Calculated properties

r²SCAN+rVV10 run on orthorhombic BaLaPdPt(001) (Pmmn) finished: γ_surf = 0.44 J/m²
r²SCAN+U+rVV10 run on orthorhombic Na₂Li₃Fe₅O₁₀ (Pmmn) finished: ρ_calc = 4.37 g/cm^3
r2SCAN run on face-centered cubic cobalt metal(211) finished: work function Φ = 4.61 eV; vs lab value: Co (fcc, Fm-3m): work function = 5 eV
r2SCAN run on tetragonal Lu₅Ir₄Ge₁₀(100) (P4/mbm) finished: work function Φ = 4.26 eV